{"formula": "a-SiO2/a-InGaZnO4 interface with a nearby oxygen vacancy", "case": "5.3 Å into the amorphous InGaZnO4 from interface 2, at a site bonded to 2 In + 2 Zn", "xc": "HISS", "remark": "one site in one model; shallow levels aren't counted; a lower structure may be missing", "stable charge state across the a-InGaZnO4 band gap [e]": 2}
{"formula": "interstitial-type H defect near the boundary of non-crystalline Al2O3 on non-crystalline InGaZnO4", "case": "2.1 Å into the amorphous InGaZnO4 from interface 1, bonded to 1 O at charge +1, bonded to 1 Zn at charge -1", "xc": "HISS", "remark": "one site in one model; shallow levels aren't counted", "stable charge state across the a-InGaZnO4 band gap [e]": 1}
{"formula": "interstitial-type H defect near the boundary of non-crystalline HfO2 on non-crystalline InGaZnO4", "case": "3.7 Å into the amorphous HfO2 from interface 2, bonded to 1 O at charge +1, bonded to 2 Hf at charge -1", "xc": "TASK", "remark": "one site in one model; shallow levels aren't counted", "stable charge state across the a-InGaZnO4 band gap [e]": 1}